DFT results

crystal  system  functional  remark  result
near-interface N vacancy in Al2O3/GaN(0001)  0.9 Å deep in GaN from interface 2, the N-polar (000-1) face of GaN in contact with Al2O3, coordinated by 1 Al and 3 Ga  TASK  one site in one model; shallow levels aren't counted  stable charge state q at EF = EV (GaN) 3 e; q(EF = E_CBM), GaN 0.00 e
Mo(CO)6 adsorbate on Si(111) with a complete Si–H termination layer  intact molecule, surface coverage 0.87 nm^-2  RPA+rSE@PBEsol//r2SCAN+rVV10  not checked against measurements  energy of adsorption, negative when adsorption is favorable -0.29 eV
θ-TaN(0001), with a full layer of NH in the places of the next N  reaction N-H* + HfCl4 → N-HfCl3* + HCl, 10 Pa gas pressure, 0.89 nm² cell  transition-state theory on r2SCAN+rVV10  this method missed its lab check on sticking probabilities; its electronic state is in doubt  log₁₀ of the net reaction rate per surface site (s⁻¹) at 150 °C, side reactions ignored 4.2; log₁₀ of the net reaction rate per surface site (s⁻¹) at 250 °C, side reactions ignored 4.1; log₁₀ of the net reaction rate per surface site (s⁻¹) at 350 °C, side reactions ignored 4.1; log₁₀ of the net reaction rate per surface site (s⁻¹) at 450 °C, side reactions ignored 4.0
clean NiO(100)  etch step *Ni + *OH + HBr(g) → *Ni-Br + H2O(g) (HBr turning OH into H2O; once the site has reacted with 1 HBr), 1.38 nm² supercell  rev-vdW-DF2//r2SCAN+rVV10  not checked against measurements; a barrierless path may exist; no Hubbard U  Ea from the adsorbed state 0.50 eV; transition-state energy relative to the separated reactants -0.06 eV; backward barrier from the adsorbed product state 0.33 eV
neutral Ge atom interacting with a neutral Ir atom in vacuum  Ge → Ir (at rest), vs. E_lab, classical scattering on the repulsive part of V(r), lowest state found  scalar-relativistic r2SCAN  not checked against measurements  stopping cross section due to elastic nuclear collisions at 138 eV 251 eV Å²; stopping cross section due to elastic nuclear collisions at 413 eV 495 eV Å²; stopping cross section due to elastic nuclear collisions at 1378 eV 937 eV Å²; stopping cross section due to elastic nuclear collisions at 4134 eV 1580 eV Å²
gas-phase dissociative electron attachment e⁻ + InH3(SMe2) → InH3⁻ + Me2S  -  B2GP-PLYP-D3(BJ)//ωB97X-D3(BJ)  not checked against measurements  0 K thermochemical limit for the reaction 0.23 eV
amorphous Al2O3 surface with 7.2 OH groups per nm²  band of the O-H stretch of OH bonded to Al (3 modes per cell), 1.1 nm² surface cell  rev-vdW-DF2  such values missed their lab check in r2SCAN+rVV10; one small patch, and a learned potential made the glass  mean harmonic wavenumber weighted by IR intensity 3744 1/cm
clean Cu(111)  reaction Hf(NMe2)4 → Hf(NMe2)3* + NMe2* (Hf(NMe2)4 = tetrakis(dimethylamido)hafnium) at a full inhibitor layer of butanethiol (bound by BuSH → C4H9S* + ½ H2; 6.1 per nm²), less one molecule per cell,, 10 Pa gas pressure, 1.48 nm² cell  transition-state theory on optB88-vdW//r2SCAN+rVV10  not checked against measurements; a surface atom is drawn up, over an unknown barrier; from a constrained structure, not a true saddle; its electronic state is in doubt; the final products' energy is unknown; with estimated vibrations  log₁₀ of the net reaction rate per surface site (s⁻¹) at 150 °C, side reactions ignored -42.5; log₁₀ of the net reaction rate per surface site (s⁻¹) at 250 °C, side reactions ignored -35.4; log₁₀ of the net reaction rate per surface site (s⁻¹) at 350 °C, side reactions ignored -30.5